interstitial Cu at the interface between SiO2 and Si0.75Ge0.25(001) strained to the Si lattice, 2.3 Å into the Si0.75Ge0.25 from interface 2, bonded to 1 Ge + 5 Si at charge +1 / r²SCAN (remark: one site in one model; shallow levels aren't counted) / stable charge state for E_F from E_V to E_C in Si0.75Ge0.25 1 e